First-principles data

TiN(100) (clean surface), reaction Y(MeCp)3 → Y(MeCp)2* + MeCp* (Y(MeCp)3 = tris(methylcyclopentadienyl)yttrium), lateral cell area: 1.16 nm² by RPBE//r2SCAN+rVV10 (remark: not checked against measurements; the path was followed in a higher electronic state) => reaction energy before product desorption, relative to the separated reactants 1.70 eV
OH-terminated monoclinic HfO2(-111) (2.3 terminal and 2.3 bridging OH nm⁻²), reaction MoO2Cl2 → MoO2Cl* + Cl* at a full inhibitor layer of butanethiol (bound by BuSH + OH* → C4H9S* + H2O; 3.8 per nm²), lateral cell area: 1.31 nm² by r2SCAN+rVV10 (remark: not checked against measurements; in the adsorbed product the ligand only bridges to the surface) => reaction energy before product desorption, relative to the separated reactants -1.40 eV
Ru(0001) surface covered by a quarter monolayer of oxygen on hcp sites in a (2×2) pattern, reaction MoCl5 → MoCl4* + Cl*, lateral cell area: 1.01 nm² by optB88-vdW//r2SCAN+rVV10 (remark: not checked against measurements) => reaction energy before product desorption, relative to the separated reactants, with the surface annealed -3.94 eV
α-cristobalite SiO2(101) with 4.9 Si-H per nm², reaction Si-H* + HfCp(NMe2)3 → Si-NMe2* + HfH(C5H5)(NMe2)2 (HfCp(NMe2)3 = (cyclopentadienyl)tris(dimethylamido)hafnium), 1.63 nm² cell by ωB97M-V//r2SCAN+rVV10 (remark: not checked against measurements) => reaction energy before product desorption, relative to the separated reactants -0.32 eV, overall reaction energy, separated reactants to separated products -0.02 eV, energy of desorption of the volatile product 0.31 eV